Simulation summary

Q: What does DFT-PBEsol give for Sn2GeSiO8 in Cmm2?
A: The electron effective mass m* is 0.23 m_0.

Q: What does CHGNet 0.3.0 (machine-learned potential) give for InGaN2 in I-42d (+0.5% biaxial strain in the (001) plane)?
A: The strain energy per atom is 0.198 meV atom⁻¹ and the mean biaxial stress (tension positive) is 0.436 GPa.